Calculations on a defect pair of a H interstitial defect and a H interstitial defect (H_i–H_i) in rutile TiO2 (charge +2, C1 symmetry, local vibrational mode: the 2nd highest of 4, mainly a stretch of O-H) with DFT (r2SCAN) (remark: the perfect host has unstable modes in r2SCAN) yield a harmonic frequency ω of 3491 1/cm, a harmonic frequency with both H atoms of the defect replaced by D of 2540 1/cm and a harmonic vibrational frequency with ¹⁸O substituted for ¹⁶O at an O site 0.98 Å from the defect H atom of 3480 1/cm.
Calculations on the band of the antisymmetric N-H stretch of NH2 bonded to Si (2 modes per cell) on a-Si2N2O surface (1.7 NH2 nm⁻², 3.4 OH nm⁻², 3.4 NH nm⁻²) (1.2 nm² surface cell) with rev-vdW-DF2 (remark: such values missed their lab check in r2SCAN+rVV10; one small patch, and a learned potential made the glass) yield an intensity-weighted ⟨ν̃_harm⟩ of 3499 1/cm.
Calculations on a loss peak (mostly the O-H stretch of OH bonded to Si; the higher in wavenumber of 2 such) in the infrared difference spectrum (after less before, reacting groups only, field normal to the surface, 20 cm-1 line width) of the step O-H* + SiPh(OMe)3 → O-SiPh(OMe)2* + MeOH on amorphous SiO2 with 4.1 OH/nm² (1.5 nm² surface cell) with r2SCAN+rVV10 (remark: such values missed their lab check in r2SCAN+rVV10; one small patch, and a learned potential made the glass; the product may have lower forms) yield a harmonic frequency ω of 3861 1/cm.
Calculations on the band of the bend of CH bonded to two C and Ru (the 5th highest in wavenumber of 6 such; 2 modes per cell) at the reacting site after the step Si-H* + RuCp2 → Si-Ru(C5H5)* + CpH on Si(100)-(2×1), with one H on each dimer atom (1.2 nm² cell) with DFT (PBEsol) (remark: the product may have lower forms) yield an intensity-weighted ⟨ν̃_harm⟩ of 878 1/cm.
Calculations on a defect pair of a substitutional C impurity at the O site and a substitutional Si impurity at the Hf site (CO–SiHf) in m-HfO2 (charge -2, at a 4-fold site of O, C1 symmetry, local vibrational mode: the 2nd highest of 2, shared by the defect's Si and C) with RPBE at r2SCAN's lattice (remark: its lab check passed, but had no case like this; may lie within the host's longitudinal optical band) yield a harmonic frequency ω of 856 1/cm.
With HSE06 at r2SCAN's lattice, we obtain for a defect pair of a C-on-Si antisite defect and a C interstitial (C_Si–C_i) in 4H-SiC (4H polytype, charge -1, Cs symmetry, local vibrational mode: the 2nd highest of 2) a harmonic frequency ω of 1113 1/cm.
With DFT (PBEsol), we obtain for a defect pair of S at a substitutional site and an O interstitial defect (S_Ge–O_i) in Ge-I (at the measured lattice, charge 0, C1 symmetry, local vibrational mode: the 3rd highest of 4, mainly a stretch of Ge-S) a harmonic mode frequency ω (64-site supercell, Brillouin zone sampled at one point) of 333 1/cm.
Calculations on gaseous CrI2 (name: chromium diiodide) with ωB97X-D3(BJ) yield an ω_harm (mode 1 of 3, numbered by increasing wavenumber) of 27 1/cm, an ω_harm (mode 2 of 3, numbered by increasing wavenumber) of 189 1/cm and an ω_harm (mode 3 of 3, numbered by increasing wavenumber) of 352 1/cm.
Calculations on a defect pair of a substitutional Hf impurity at the Al site and a H interstitial defect (Hf_Al–H_i) in alpha-Al2O3 (No. 167) (charge 0, C3 symmetry, local vibrational mode: the 2nd highest of 2, 2-fold degenerate) with PBEsol at r2SCAN's lattice yield a harmonic frequency ω of 1166 1/cm.
With rev-vdW-DF2, we obtain for the band of the Si-H stretch of SiH bonded to two Ge and Si (one mode per cell) at the reacting site after the step SiH4(g) → SiH3* + H* (at the two atoms of one dimer (bare Si and bare Si)) on clean Si0.25Ge0.75(001)-2×1 (2.5 nm² cell) (remark: the product may have lower forms) a harmonic frequency ω of 2065 1/cm.
With rev-vdW-DF2, we obtain for the band of the scissor of NH2 bonded to Al and N (one mode per cell) at the reacting site after the step N2H4(g) → N2H3* + H* (at two bonded surface atoms (bare Al and bare N)) on clean AlN(10-10) (1.2 nm² cell) (remark: the product may have lower forms) a harmonic frequency ω of 1581 1/cm.
Calculations on a defect pair of a substitutional C impurity at the O site and a H interstitial defect (C_O–H_i) in monoclinic ZrO2 (charge +1, at a 3-fold site of O, C1 symmetry, local vibrational mode: the 3rd highest of 3, mainly a stretch of O-C) with PBEsol at r2SCAN's lattice (remark: its lab check passed, but had no case like this) yield a harmonic frequency ω of 891 1/cm.
Calculations on N on O's site next to interstitial H in hexagonal La2O3 (P-3m1) (charge 0, at a 6-fold site of O, C3v symmetry, local vibrational mode: the highest of 2, mainly a stretch of N-H) with DFT (r2SCAN) yield a harmonic frequency ω of 3393 1/cm, a harmonic wavenumber with deuterium substituted for the hydrogen atom of the defect of 2480 1/cm and a harmonic vibrational frequency with the defect's ¹⁴N replaced by ¹⁵N of 3386 1/cm.
With PBEsol at r2SCAN's lattice, we obtain for a defect pair of a Ga vacancy defect and a H interstitial defect (Vac_Ga–H_i) in InGaZnO4 (No. 10) (Ga and Zn ordered in rows, charge -2, Cs symmetry, local vibrational mode: the 3rd highest of 3, a bend or wag of H across its bond to O) a harmonic frequency ω of 818 1/cm.
Calculations on the band of the Si-N stretch of NH2 bonded to Si (mixed with the motion of the slab's own bonds; 3 modes per cell) at the reacting site before the step N-H* + Hf(NMe2)4 → N-Hf(NMe2)3* + HNMe2 on β-Si3N4(0001) with 6.0 NH2/nm² and 6.0 NH/nm² (1.5 nm² surface cell) with r2SCAN+rVV10 (remark: such values missed their lab check in r2SCAN+rVV10) yield an intensity-weighted ⟨ν̃_harm⟩ of 832 1/cm and a ν̃_harm with H replaced by ²H of 789 1/cm.
With PBEsol at r2SCAN's lattice, we obtain for Si on Hf's site next to a vacancy of Zr in HfZrO4 (Pc) (polar orthorhombic phase, Hf and Zr in alternate (001) planes, charge -4, C1 symmetry, local vibrational mode: the 3rd highest of 4, mostly of atoms other than the defect's Si) (remark: its lab check passed, but had no case like this) a harmonic frequency ω of 809 1/cm.
With ωB97X-D3(BJ), we obtain for gaseous NCl2 (name: nitrogen dichloride) an ω_harm (mode 1 of 3, numbered by increasing wavenumber) of 340 1/cm, an ω_harm (mode 2 of 3, numbered by increasing wavenumber) of 724 1/cm and an ω_harm (mode 3 of 3, numbered by increasing wavenumber) of 763 1/cm.
Calculations on a defect pair of a substitutional Be impurity at the Ga site and a substitutional C impurity at the O site (BeGa–CO) in beta-Ga2O3 (No. 12) (charge +3, at a 6-fold site of Ga and a 4-fold site of O, C1 but nearly Cs symmetry, local vibrational mode: the 3rd highest of 3, mainly a stretch of O-Be) with DFT (r2SCAN) (remark: its lab check passed, but had no case like this) yield a harmonic frequency ω of 903 1/cm and a harmonic vibrational frequency with ¹⁸O substituted for ¹⁶O at an O site 1.56 Å from the defect Be atom of 889 1/cm.
Calculations on the band of the O-H stretch of OH bonded to Ga (3 modes per cell) on OH/H2O-terminated GaN(0001) (3:1 ratio, all surface Ga atoms capped) (1.0 nm² surface cell) with DFT (PBEsol) (remark: the slab has an unscreened polarization field) yield an intensity-weighted ⟨ν̃_harm⟩ of 3659 1/cm.
With ωB97X-D3(BJ), we obtain for gaseous N2F2⁺ (doublet, cation of: difluorodiazene) an ω_harm (mode 1 of 6, numbered by increasing wavenumber) of 306 1/cm, an ω_harm (mode 2 of 6, numbered by increasing wavenumber) of 350 1/cm, an ω_harm (mode 3 of 6, numbered by increasing wavenumber) of 648 1/cm, an ω_harm (mode 4 of 6, numbered by increasing wavenumber) of 1217 1/cm, an ω_harm (mode 5 of 6, numbered by increasing wavenumber) of 1272 1/cm and an ω_harm (mode 6 of 6, numbered by increasing wavenumber) of 1657 1/cm.
With ωB97X-D3(BJ), we obtain for gaseous BFBr⁺ (singlet, cation of: bromofluoroboron) an ω_harm (mode 1 of 4, numbered by increasing wavenumber) of 374 1/cm, an ω_harm (mode 2 of 4, numbered by increasing wavenumber) of 379 1/cm, an ω_harm (mode 3 of 4, numbered by increasing wavenumber) of 591 1/cm and an ω_harm (mode 4 of 4, numbered by increasing wavenumber) of 1767 1/cm.